Q: What does r2SCAN meta-GGA give for Pb4Mg2Ge2SeS7 (space group Fmm2)?
A: The volume is 23.2 Å³/atom.

Task: estimate the rMS-RPBEl result for neutral scandium on the antimony site (ScSb) (site 2 of 2) in scandium antimonide (ScSb) (space group P63/mmc) (32-atom supercell, Sb-rich conditions) (remark: doubtful: it includes the strain energy of another functional's geometry).
Answer: E_form 6.09 eV

Task: estimate the DFT-LDA result for the (010) surface of TiCo6Al5 (space group Cmmm) (6.0 Å film).
Answer: density of states N(E) averaged over approximately EF ± 0.2 eV 0.891 states/eV per atom

Task: estimate the DFT (PBEsol) result for a (110) thin film of Sc2CoGa (approximately 9 Å thick, with Ru on the outermost Ga sites).
Answer: net spin moment 0.03 μ_B/atom